crystal & symmetry & system & method & result & experimental value \\
\hline
Ag3Cu3Sn2 & Pmm2 & +2% biaxial strain in the (001) plane & r2SCAN & lattice constant a 4.602 Å; lattice constant b 6.006 Å; lattice constant c 4.883 Å; density 9.246 g/cm³; mean distance to the nearest neighbour 2.763 Å; shortest distance from Sn to its first shell of neighbours 2.785 Å & - \\
ordered W₀.₂₅Mo₀.₇₅S₂ & Pmm2 & biaxially strained by -1.2% in the (010) plane & PBE+D3(BJ) & lattice constant a 3.111 Å; lattice constant b 12.14 Å; lattice constant c 5.390 Å; density 5.942 g/cm³; mean distance to the nearest neighbour 2.392 Å; shortest distance from W to its first shell of neighbours 2.392 Å & - \\
BeNi & Pm-3m & - & PBEsol & lattice constant a 2.584 Å; density 6.519 g/cm³; mean distance to the nearest neighbour 2.237 Å; shortest distance from Be to its first shell of neighbours 2.237 Å; longest distance from Be to its first shell of neighbours 2.237 Å & a = 2.608 Å (CsCl type (B2)), density 6.252 g/cm³ (X-ray density) \\
TiBi2S6 & Fdd2 & - & PBE & lattice constant a 7.370 Å; lattice constant b 16.99 Å; lattice constant c 20.56 Å; density 3.396 g/cm³; mean distance to the nearest neighbour 2.249 Å; shortest distance from Bi to its first shell of neighbours 2.508 Å & - \\
WCrB₈ & C2/m & biaxially strained by +2.4% in the (001) plane & PBE & lattice constant a 7.654 Å; lattice constant b 2.996 Å; lattice constant c 7.374 Å; density 6.400 g/cm³; mean distance to the nearest neighbour 1.855 Å; shortest distance from B to its first shell of neighbours 1.767 Å & - \\
Sn₄Ge₃ & C2/m & biaxially strained by -1.2% in the (010) plane & PBE & lattice constant a 13.29 Å; lattice constant b 4.439 Å; lattice constant c 6.656 Å; density 6.515 g/cm³; mean distance to the nearest neighbour 2.913 Å; shortest distance from Sn to its first shell of neighbours 2.942 Å & - \\
Ba₄PbTi₅O₁₅ & P4/mmm & -1% [110] uniaxial strain & r2SCAN & lattice constant a 3.970 Å; lattice constant c 19.98 Å; density 6.515 g/cm³; mean distance to the nearest neighbour 2.146 Å; shortest distance from Ti to its first shell of neighbours 1.954 Å; longest distance from Ti to its first shell of neighbours 2.012 Å & - \\
HfZr₂GeO₈ & Amm2 & - & r2SCAN & lattice constant a 3.581 Å; lattice constant b 6.886 Å; lattice constant c 10.68 Å; density 7.083 g/cm³; mean distance to the nearest neighbour 1.957 Å; shortest distance from Zr to its first shell of neighbours 1.924 Å & - \\
Ag₆AlBi & Pmm2 & - & PBE & lattice constant a 4.713 Å; lattice constant b 6.526 Å; lattice constant c 5.015 Å; density 9.508 g/cm³; mean distance to the nearest neighbour 2.884 Å; shortest distance from Al to its first shell of neighbours 2.870 Å & - \\
ordered Zr₀.₅Ti₀.₅Si & Pmc2₁ & -2% [100] uniaxial strain & LDA & lattice constant a 3.604 Å; lattice constant b 5.126 Å; lattice constant c 6.761 Å; density 5.191 g/cm³; mean distance to the nearest neighbour 2.501 Å; shortest distance from Zr to its first shell of neighbours 2.612 Å & - \\
TiRu₂Al & P4/mmm & - & PBEsol & lattice constant a 3.021 Å; lattice constant c 6.002 Å; density 8.395 g/cm³; mean distance to the nearest neighbour 2.607 Å & - \\
α-GeTe & R3m & under an applied pressure of 1.5 GPa & PBEsol & lattice constant a 4.131 Å; lattice constant c 10.32 Å; density 6.539 g/cm³; mean distance to the nearest neighbour 2.820 Å; shortest distance from Te to its first shell of neighbours 2.820 Å; longest distance from Te to its first shell of neighbours 3.072 Å & GeTe (R3m) at ambient pressure: density 6.2 g/cm³ (approximate); GeTe (rhombohedral, R3m) at ambient pressure: a = 4.17, c = 10.71 Å \\
BaHfMoO₆ & F4̄3m & - & PBE & lattice constant a 8.066 Å; density 6.426 g/cm³; mean distance to the nearest neighbour 2.057 Å & - \\
ZnSiO3 & Cm & - & PBEsol & lattice constant a 11.96 Å; lattice constant b 2.805 Å; lattice constant c 6.197 Å; density 4.731 g/cm³; mean distance to the nearest neighbour 1.739 Å; β of the conventional cell 107.3 ° & ZnSiO3 (ilmenite, R-3): density 5.253 g/cm³ (X-ray density, powder X-ray diffraction) \\
ordered In₀.₅GaAl₀.₅O₃ & Cm & - & PBE & lattice constant a 12.74 Å; lattice constant b 3.139 Å; lattice constant c 5.962 Å; density 5.388 g/cm³; mean distance to the nearest neighbour 1.873 Å; β of the conventional cell 102.7 ° & - \\
AuAg₃In₂ & P6̄m2 & - & PBEsol & lattice constant a 4.727 Å; lattice constant c 5.728 Å; density 11.24 g/cm³; mean distance to the nearest neighbour 2.763 Å; shortest distance from Ag to its first shell of neighbours 2.729 Å; longest distance from Ag to its first shell of neighbours 3.090 Å & - \\
NaCuV2O6 & C2/c & - & PBE+U & lattice constant a 10.46 Å; lattice constant b 10.34 Å; lattice constant c 5.844 Å; β of the conventional cell 112.8 ° & - \\
chalcopyrite CuInSe₂ & - & biaxially strained by +1.5% in the (001) plane & PBEsol & lattice constant a 5.849 Å; lattice constant c 11.37 Å; density 5.746 g/cm³; mean distance to the nearest neighbour 2.457 Å; shortest distance from Se to its first shell of neighbours 2.401 Å; longest distance from Se to its first shell of neighbours 2.626 Å & unstrained CuInSe2 (I-42d): a = 5.773, c = 11.55 Å; unstrained CuInSe2 (chalcopyrite, I-42d): density 5.77 g/cm³ \\
Pt & - & - & LDA & lattice constant a 3.889 Å; density 22.02 g/cm³; mean distance to the nearest neighbour 2.750 Å & a = 3.924 Å (fcc, 298 K), density 21.45 g/cm³ (native platinum) \\
SnSSe & P2/m & - & PBE+D3(BJ) & lattice constant a 5.929 Å; lattice constant b 3.757 Å; lattice constant c 6.490 Å; density 5.277 g/cm³; mean distance to the nearest neighbour 2.638 Å; β of the conventional cell 90.63 ° & - \\
ScCoO3 & P4mm & at 3 GPa & PBEsol & lattice constant a 3.389 Å; lattice constant c 4.619 Å; density 4.755 g/cm³; mean distance to the nearest neighbour 1.890 Å; shortest distance from Co to another atom 1.823 Å & - \\
BaHfO₂F₂ & R3m & under an applied pressure of 4.5 GPa & PBE & lattice constant a 3.835 Å; lattice constant c 20.29 Å; density 7.439 g/cm³; mean distance to the nearest neighbour 2.193 Å; shortest distance from F to its first shell of neighbours 2.210 Å; longest distance from F to its first shell of neighbours 2.860 Å & - \\
ordered Ge₀.₅Si₂.₅N₄ & Pm & +2.4% [001] uniaxial strain & PBEsol & lattice constant a 7.663 Å; lattice constant b 2.930 Å; lattice constant c 7.888 Å; density 3.543 g/cm³; mean distance to the nearest neighbour 1.748 Å; shortest distance from N to its first shell of neighbours 1.731 Å & - \\
Hf2WVO8 & Cmmm & +1% biaxial strain in the (100) plane & r2SCAN & lattice constant a 6.685 Å; lattice constant b 6.831 Å; lattice constant c 6.343 Å; density 8.252 g/cm³; mean distance to the nearest neighbour 1.979 Å; shortest distance from Hf to its first shell of neighbours 2.028 Å & - \\